Formula	Space group	Functional	Result
Sr4SbCl5	Immm	r2SCAN+D3(BJ)-ATM	CBM effective mass 0.43 m₀
Na3AgAu2F6	C2/m	PET-MAD-S 1.6 (machine-learned potential)	θD^el 156.7 K